Q: What does DFT (r2SCAN) give for ZrTi2N3 [C2/m] (+2.4% biaxial strain in the (010) plane, other dimensions held)?
A: The mean NN distance is 2.160 Å, the smallest first-neighbour distance of nitrogen is 2.128 Å and the longest N bond length in the first coordination shell is 2.371 Å.

Task: estimate the DFT (LDA) result for Ga6AlN7 [C2/m].
Answer: calculated min. direct gap 0.800 eV

Task: estimate the PW91 result for GeZrN2 [P-6m2].
Answer: calculated band-gap energy 0.00 eV

Task: estimate the MACE-MPA-0 (machine-learned potential) result for Mg3GeO4 [Cmmm].
Answer: lowest zone-center optical phonon frequency (negative if imaginary) -80.52 cm⁻¹